Calculated properties

Q: What does DFT-HSE06 give for the Cu(Rh) defect (site 1 of 4) in Mg2Rh9Zn (P4/mmm, #123) (1 out of 36)?
A: The substitutional energy is 0.21 eV.

Q: What does SCAN+rVV10 give for Hf3NbCN2 (I4mm, #107)?
A: The electronic density of states near the Fermi level (within about 0.4 eV) is 0.401 states/eV per atom.

Task: estimate the HSE06+D3 result for a two-dimensional crystal of Zr2Se3Te (Cm, #8) (2 layers thick).
Answer: ionization energy 5.45 eV

Task: estimate the DFT-r2SCAN result for a neutral W-on-Al antisite in W2Mo3AlN6 (P3m1) (48-atom cell).
Answer: electronic density of states near the Fermi level (within about 0.4 eV) 0.522 states/eV per atom

Q: What does EAM (force field) give for Ti2Al3(110) (P4/m, #83) (t_film = 8.9 Å)?
A: The γ_surf is 1.50 J m⁻².

Task: estimate the rev-vdW-DF2 result for the In(Sn) defect in cubic antiperovskite Ba3SnN (1 out of 8).
Answer: electronic density of states near the Fermi level (within about 0.4 eV) 1.133 states/eV per atom

Task: estimate the DFT-r2SCAN result for the Al(Ga) defect (next to 4 As) in In2GaAs2Sb (Pmm2, #25) (1 out of 4).
Answer: substitutional energy -0.38 eV

Q: What does PBEsol+D3(BJ) give for Br substituting for S (site 1 of 3) in GeS2 (Fdd2) (1 in 24)?
A: The total spin moment per cell is 1 μB and the maximum local spin moment is 0.344 μB.

Task: estimate the DFT-r2SCAN result for a neutral Se vacancy (site 1 of 2) in Zn6SSe2Te3 (Pm) (24-atom cell, from the pure elements) (remark: doubtful: it includes the strain energy of another functional's geometry).
Answer: formation energy 3.66 eV

Q: What does DFT-r2SCAN give for the Mo(V) defect in NaCaVO4 (Cmcm, #63) (1 out of 4)?
A: The total spin moment per cell is 1 μB.

Q: What does HISS give for stannite CuZn2InS4(100) (I-42m, #121) (t_film = 8.1 Å)?
A: The computed E_gap is 2.74 eV.

Task: estimate the DFT-r2SCAN result for Ba3CrN3(0001) (P63/m, #176) (t_film = 10.8 Å).
Answer: γ_surf 0.58 J m⁻²

Q: What does DFT (LDA) give for Ag2GaAl4(11-20) (R-3m, #166) (t_film = 4.5 Å)?
A: The electronic density of states near the Fermi level (within about 0.2 eV) is 0.354 states/eV per atom.

Q: What does DFT-r2SCAN give for a two-dimensional crystal of Ge2O3?
A: The computed widest DOS gap near the Fermi level EF is 4.326 eV and the computed E_LUMO − E_HOMO is 4.326 eV.

Task: estimate the mBJ result for TaNbSbO7F (Amm2, #38) (remark: doubtful).
Answer: hole effective mass mh* harmonically averaged over directions 2.708 m_e

Task: estimate the r2SCAN+rVV10 result for Ta2RuNiSi2(11-20) (R3m, #160) (t_film = 4.1 Å) (remark: doubtful: the gap is so narrow that the bands may be crossed or inverted).
Answer: computed lowest direct bandgap 0.082 eV

Q: What does DFT-r2SCAN give for CuAl5(101) (P4/mmm, #123) (t_film = 8.2 Å)?
A: The mean nearest-neighbour (NN) spacing is 2.630 Å, the height difference between the highest and lowest nuclei in the film is 7.237 Å and the shortest interatomic distance d_min is 2.490 Å.

Q: What does DFT-r2SCAN give for RhNiAl2(110) (Fm-3m, #225) (t_film = 12.4 Å)?
A: The γ_surf is 1.66 J m⁻².

Task: estimate the DFT-PBEsol result for Sb substituting for Ge in Mg3IrGa3Ge2 (P31m) (1 in 6).
Answer: substitutional energy 0.09 eV

Q: What does r2SCAN+D3(BJ)-ATM give for the V(Sc)^× defect (site 1 of 2) in La3ScO6 (R-3, #148) (40-atom supercell, referenced to the pure elements)?
A: The formation energy is 14.56 eV.

Task: estimate the r2SCAN+SOC result for TaNb3C2(010) (Pmn21, #31) (t_film = 10.9 Å).
Answer: electron work function 3.30 eV

Task: estimate the DFT-HSE06 result for Sr2Sn2Bi(110) (Cmmm, #65) (t_film = 13.1 Å).
Answer: computed E_gap 0.00 eV

Task: estimate the DFT-r2SCAN result for the (001) surface of Ni5SnAs2 (Immm) (16.7 Å film).
Answer: mean nearest-neighbour (NN) spacing 2.364 Å, height difference between the highest and lowest nuclei in the film 15.77 Å and shortest interatomic distance d_min 2.296 Å

Task: estimate the DFT-HSE06 result for a neutral O interstitial in Mg3PtPd2Zn3 (P-62m) (27-atom cell).
Answer: electronic density of states near the Fermi level (within about 0.4 eV) 0.252 states/eV per atom